First-principles data

compound; symmetry; case; theory; remark; result
AuCu2; P-3m1; -1% uniaxial strain along [0001]; EAM (force field); -; volume 13 Å³ per atom
fluorite-type SnO₂; Fm3̄m; -; DFT-PBE; doubtful: it includes the strain energy of another functional's geometry; energy relative to the P63/mmc structure -171.8 meV/atom
W₂Mo₂S₅Se₃; P3m1; (0001) biaxial strain, ε = +1.2%; r2SCAN+D3(BJ); -; "lattice constant a 3.254 Å; lattice constant c 25.16 Å; density 6.888 g/cm³; mean distance to the nearest neighbour 2.444 Å; shortest distance from S to its first shell of neighbours 2.413 Å; longest distance from S to its first shell of neighbours 2.425 Å"
Cs2CuSbF6; P4/mmm; at 10 GPa; DFT-PBEsol; doubtful; shortest distance from Cu to its first shell of neighbours 2.094 Å
CuO₂; Cmcm; at a pressure of 20 GPa; r2SCAN+D3(BJ); doubtful; lattice constant c 3.849 Å
Mn₂FeNi; P4/mmm; -; MACE-MPA-0 (machine-learned potential); without LO-TO splitting; highest zone-center phonon frequency 230 cm⁻¹
Sb4STe5; Pm; -3% uniaxial strain along [001]; PBE+D3(BJ); -; "lattice constant a 7.317 Å; lattice constant b 4.258 Å; lattice constant c 9.866 Å; density 6.422 g/cm³; mean distance to the nearest neighbour 2.909 Å; shortest distance from Te to its first shell of neighbours 2.971 Å"
HgZnSTe; R3m; +0.5% uniaxial strain parallel to [112̄0]; Stillinger-Weber (force field); -; "energy relative to the unstrained cell 0.126 meV/atom; uniaxial stress, positive in tension 0.306 GPa"
Na2GdSi4; Ima2; -; PBE+U; -; calculated gap between filled and empty bands at the mesh's k-points, which can be wider than the band gap (0 if under 0.1 eV) 0.00 eV
V₂Al₄O₉; Pbam; -; PBE+U; -; "lattice constant a 7.535 Å; lattice constant b 8.034 Å; lattice constant c 5.799 Å"
InAl2BN4; P3m1; -; rev-vdW-DF2; -; "density 3.514 g/cm³; mean distance to the nearest neighbour 1.832 Å; lattice constant a 3.059 Å; lattice constant c 13.74 Å; mean distance from the In site to its 3 nearest neighbours 2.017 Å"
SrCaTi₂O₆; Cmmm; (001) biaxial strain, ε = -2%; rigid-ion Morse (force field); -; "energy relative to the unstrained cell 7.990 meV/atom; mean in-plane stress, positive in tension -5.567 GPa"
Ba₂TiTaO₆; P4/mmm; (001) biaxial strain, ε = -2%; DFT-PBEsol; -; "lattice constant a 3.952 Å; lattice constant c 8.183 Å; density 7.787 g/cm³; mean distance to the nearest neighbour 2.144 Å; shortest distance from O to its first shell of neighbours 1.976 Å; longest distance from O to its first shell of neighbours 2.069 Å"
NaH; Fm3̄m; (001) biaxial strain, ε = -0.5%; DFT (LDA); -; calculated smallest direct gap 4.453 eV
LuYAl₂O₆; R32; under biaxial strain of +1.5% in the (101̄0) plane, other dimensions fixed; PET-MAD-S 1.6 (machine-learned potential); doubtful: the cells may differ in a second way, such as a distortion that only some of them made, so their differences needn't come from the stated change; "energy relative to the unstrained cell 3.989 meV/atom; mean in-plane stress, positive in tension 5.552 GPa"
VO₂; I4/mmm; under biaxial strain of +1% in the (100) plane, other dimensions fixed; DFT-r2SCAN; -; "density of states within about 0.4 eV of the Fermi level 0.322 states/eV per atom; spin polarisation near the Fermi level 98.31 %; largest spin moment on one atom 1.055 μB; energy relative to the unstrained cell 2.444 meV/atom; mean in-plane stress, positive in tension 1.894 GPa"